crystal  system  theory  remark  result
bare monoclinic WO3(001)  reaction ZnEt2 → ZnEt* + Et* (dissociative adsorption), 1.08 nm² cell  RPBE//r2SCAN+rVV10  not checked against measurements; crowded by its periodic images  ΔE<sub>ads</sub> before reaction (negative if bound) 0.57 eV
otherwise Cl-covered Ge(001)-2×1  reaction Si3H8(g) → Si2H5* + SiH3* (dissociative adsorption) at the two atoms of one dimer (bare Ge and bare Ge), 2.56 nm² cell  r2SCAN+rVV10  not checked against measurements  ΔE<sub>ads</sub> before reaction (negative if bound) -1.06 eV
(0001) face of β-Si<sub>3</sub>N<sub>4</sub> bearing 6.0 NH<sub>2</sub> and 6.0 NH per 100 Å²  reaction NH2* + aniline → NHPh* + NH3 (surface group's replacement), 1.50 nm² cell  HSE06-D3(BJ)//r2SCAN+rVV10  not checked against measurements  pre-reaction adsorption energy (negative = energetically favorable) -0.63 eV; reaction energy with reactants and products at infinite separation 0.11 eV; energy of reaction ΔE<sub>r</sub> at the most favourable site studied (reactants and products both separated) -0.38 eV; E(adsorbed products before desorption) − E(separated reactants) -0.13 eV; ΔE for desorption of the volatile product 0.25 eV
amorphous form of HfF<sub>4</sub>  ligand transfer F* + In(CH3)3 → CH3* + InF(CH3)2, which hands CH3 to a top Hf atom (originally bonded to 6 F), 1.39 nm² cell  r2SCAN+rVV10  not checked against measurements; one site of one small amorphous model  adsorption energy of the reactant in the initial state, negative when bound -1.27 eV; ΔE (separated reactants → separated products) 0.98 eV; energy of reaction from the isolated reactants to the adsorbed products, without desorption -1.39 eV; desorption energy of the gaseous reaction product 2.37 eV
OH-terminated α-cristobalite SiO<sub>2</sub>(101) with 4.9 OH nm⁻² as single silanols  reaction O-GeMe3* + H → O-GeMe2* + CH4 (ligand's removal by a hydrogen atom; following O-H* + GeMe4 → O-GeMe3* + CH4; the grafted Ge is bonded to one O of the surface), 1.63 nm² cell  RPBE//r2SCAN+rVV10  not checked against measurements  pre-reaction adsorption energy (negative = energetically favorable) 0.15 eV; reaction energy with reactants and products at infinite separation -1.45 eV; E(adsorbed products before desorption) − E(separated reactants) -1.33 eV; ΔE for desorption of the volatile product -0.12 eV
bare GaAs(110) surface  reaction GeH4(g) → GeH3* + H* (dissociative adsorption; GeH3 goes to the Ga atom and H to the As atom) at two bonded surface atoms (bare Ga and bare As), 1.35 nm² cell  rev-vdW-DF2//r2SCAN+rVV10  not checked against measurements  ΔE<sub>ads</sub> before reaction (negative if bound) -0.29 eV; reaction energy from separated reactants to product 0.03 eV; reaction energy at the most stable site found, from separated reactants to product -0.58 eV
hydroxylated α-Al<sub>2</sub>O<sub>3</sub>(0001) surface with 15.3 nm⁻² of bridging OH  reaction O-H* + AlHMe2 → O-AlMe2* + H2 (first ligand exchange), 1.37 nm² cell  rev-vdW-DF2//r2SCAN+rVV10  not checked against measurements  pre-reaction adsorption energy (negative = energetically favorable) -1.72 eV; energy of reaction ΔE<sub>r</sub> at the most favourable site studied (reactants and products both separated) -2.29 eV
GaF3(01-12) at its fivefold site  ligand transfer F* + Hhfac → hfac* + HF, which hands hfac to a top Ga atom (originally bonded to 5 F), 2.01 nm² cell  ωB97M-V//r2SCAN+rVV10  not checked against measurements  adsorption energy of the reactant in the initial state, negative when bound -1.61 eV; ΔE (separated reactants → separated products) -1.04 eV; energy of reaction from the isolated reactants to the adsorbed products, without desorption -1.19 eV; desorption energy of the gaseous reaction product 0.15 eV
W(110), with half a layer of O in threefold hollows (2×1)  reaction AlMe3 → AlMe2* + Me* (dissociative adsorption), 1.13 nm² cell  r2SCAN+rVV10  not checked against measurements; a more strongly bound state lies off this path  ΔE<sub>ads</sub> before reaction (negative if bound) -1.14 eV
(100)-oriented LiF surface  ligand transfer F* + NbCl5 → Cl* + NbFCl4, which hands Cl to a top Li atom (originally bonded to 5 F), 1.18 nm² cell  rev-vdW-DF2//r2SCAN+rVV10  not checked against measurements  adsorption energy of the reactant in the initial state, negative when bound -0.97 eV; ΔE (separated reactants → separated products) 0.15 eV; energy of reaction from the isolated reactants to the adsorbed products, without desorption -0.61 eV; desorption energy of the gaseous reaction product 0.75 eV
Si(100)-(2×1):H (one H per dimer atom)  reaction Si-H* + Zr(NMe2)4 → Si-NMe2* + ZrH(NMe2)3 (ligand's swap with surface hydrogen), 1.18 nm² cell  HSE06-D3(BJ)//r2SCAN+rVV10  not checked against measurements  pre-reaction adsorption energy (negative = energetically favorable) -0.82 eV; reaction energy with reactants and products at infinite separation 0.36 eV; E(adsorbed products before desorption) − E(separated reactants) -0.80 eV; ΔE for desorption of the volatile product 1.17 eV
Ge(001) surface with a 2×1 surface unit cell and Cl termination  reaction AsH3(g) + Cl* → AsH2* + HCl(g) (exchange with a surface group; the two bonds swap partners) at a surface Sn atom next to Ge, 2.56 nm² cell  RPBE//r2SCAN+rVV10  not checked against measurements  ΔE<sub>ads</sub> before reaction (negative if bound) 0.39 eV; energy of the separated products relative to the separated reactants -0.01 eV; energy of reaction from isolated reactants to adsorbed products, before any product desorbs 0.64 eV; energy cost of desorbing the gaseous product from the surface -0.66 eV
InN(0001) 2×2 (N adatoms, H-covered)  reaction CH3(g) + H* → CH4(g) (abstraction by a radical) at a surface N adatom, 1.30 nm² cell  RPBE//r2SCAN+rVV10  not checked against measurements; an electron probably moves on adsorption; the surface has already gained unpaired spins  ΔE<sub>ads</sub> before reaction (negative if bound) -0.47 eV
five-coordinate site of α-AlF<sub>3</sub>(01-12)  ligand transfer F* + B(CH3)3 → CH3* + BF(CH3)2, which hands CH3 to a top Al atom (originally bonded to 5 F), 1.92 nm² cell  RPBE//r2SCAN+rVV10  not checked against measurements  adsorption energy of the reactant in the initial state, negative when bound 0.25 eV; ΔE (separated reactants → separated products) 1.26 eV; energy of reaction from the isolated reactants to the adsorbed products, without desorption 0.89 eV; desorption energy of the gaseous reaction product 0.38 eV
otherwise clean GaN(10-10)  reaction NH3(g) + Cl* → NH2* + HCl(g) (exchange with a surface group; the molecule's H atom bonds to the surface group's Cl atom, and the rest of the molecule stays on the surface) at a surface Ga atom, a neighbouring N bears H, 1.32 nm² cell  rev-vdW-DF2//r2SCAN+rVV10  not checked against measurements  ΔE<sub>ads</sub> before reaction (negative if bound) -1.74 eV; energy of the separated products relative to the separated reactants 1.37 eV; energy of reaction from isolated reactants to adsorbed products, before any product desorbs 0.81 eV; energy cost of desorbing the gaseous product from the surface 0.56 eV
bare anatase TiO<sub>2</sub>(001) surface  etch step *TiF3 + HF(g) → *TiF3-F + H (on 1 OH) (HF splitting its H-F bond; once the site has reacted with 3 HF), 1.28 nm² cell  rev-vdW-DF2//r2SCAN+rVV10  not checked against measurements; the surface is metastable, as it has a lower form  adsorption energy of the reactant in the initial state, negative when bound -0.57 eV; reaction energy relative to the separated reactants -0.64 eV